DFT results

Calculations on an O atom (neighbours Ga at 1.87 Å (which has 4 O), Ga at 2.04 Å (4 O), In at 2.16 Å (4 O); 1.81 Å from the defect) at an O vacancy (charge +2; the missing O was bonded to 3 In and 1 Ga; nearest metals Ga at 2.1 Å, In at 2.3 Å, In at 2.6 Å, In at 2.6 Å and Ga at 3.3 Å) in amorphous InGaZnO4 of low density (5.53 g/cm³) (1 eV broadening, energy scale calibrated to ZnO's measured peak) with r2SCAN with a full core hole (remark: such values missed their lab check; a learned potential made the glass; includes a lasting rearrangement of the glass) yield an O K-edge absorption onset at a cross section of 0.25 Mb of 531.91 eV, a normalized first moment of the O K-edge XAS spectrum over 528–548 eV of 538.27 eV, a photon energy of the 1st of 3 absorption maxima at the oxygen K edge of 533.1 eV, an energy of the 2nd of 3 peaks in the O K-edge XANES of 537.6 eV and an oxygen K-edge NEXAFS peak position (3rd peak out of 3) of 543.1 eV.